Ba2ZnTeO6 in #225 was studied in HSE06@PBE, where its calculated Eg^dir equals 2.369 eV.
Within DFT-PBEsol, ZrRuB in #189 is found to have a formation energy from the elements of -0.7 eV per atom.
Ba4ScSbTa2O12 in #123 ([110] axis strained uniaxially by +2%) was studied in vdW-DF-cx, where its electronic density of states near the Fermi level (within about 0.4 eV) equals 0.121 states/eV per atom.
Within PET-OMat-S (machine-learned potential), Fe2PtCo in #47 is found to have a G_Hill of 55.41 GPa, an E_VRH of 151.1 GPa, a polycrystalline Poisson's ratio ν (Hill average) of 0.364, a longitudinal wave speed cL in a polycrystal of 4.660 km/s, a transverse sound velocity vt of the polycrystalline aggregate of 2.157 km/s and a ΘD (elastic) of 309.6 K.